PtNi3Ge2Si2 in Pm, +1.5% biaxial strain in the (001) plane; DFT-PBEsol; V/N 13.4 Å3/atom
mercury zinc gallium arsenide HgZnGaAs<sub>2</sub> in P2/m; PET-MAD-S 1.6 (machine-learned potential) (remark: without LO-TO splitting); ω<sub>max</sub>(Γ) 187 cm⁻¹